As measured, TiAl3 (phase not stated) has a band gap of 0 eV (metallic, no gap). GW (G₀W₀@PBEsol) predicts that L12 TiAl3 in Pm-3m has a theoretical band gap of 0.00 eV.